Calculated properties

W2Mo5(0001) surface [R-3m], film thickness 19.0 Å by EAM (force field) => specific surface energy 2.7 J m-2
TiW2 [Fmmm], (001) surface, 20.0 Å film by PBE => specific surface energy 3.0 J m-2
Ga2NAs(11-20) surface [R3m], film thickness 5.4 Å by PET-MAD-S 1.6 (machine-learned potential) => specific surface energy 0.5 J m-2
InGaSbBi(11-20) surface [R3m], film thickness 4.5 Å by PET-MAD-S 1.6 (machine-learned potential) => specific surface energy 0.3 J m-2
HfZr2N3 [P-3m1], (10-10) surface, 8.3 Å film by SevenNet-0 (machine-learned potential) => specific surface energy 2.0 J m-2
MoPt2-type VNi2(001) surface, film thickness 15.0 Å by PBE (remark: doubtful: it includes the strain energy of another functional's geometry) => specific surface energy 2.7 J m-2
rock-salt VC(001) surface, film thickness 10.3 Å by PET-OMat-S (machine-learned potential) => specific surface energy 1.0 J m-2 [measured: VC (Fm-3m): mean surface energy = 1.35 J/m²]
rhombohedral Ni3S2(0001) surface, film thickness 7.0 Å by PBE (remark: doubtful: it includes the strain energy of another functional's geometry) => specific surface energy 1.2 J m-2